First-principles data

Crystal	Space group	Case	Theory	Surface energy [J/m²]
ZnAl2Te4	I-42m	(001) surface	r²SCAN+rVV10	0.5
Ba17CdCr12S36(1 1 0) surface	P1, no. 1	-	r2SCAN meta-GGA	0.6